Computed values

* Al4Sb3As [P-43m], Cu on Al's site, an ordered alloy: r2SCAN+rVV10 (remark: this charge state isn't settled) Bader charge of the Cu atom (defect charge 0) 0.11 e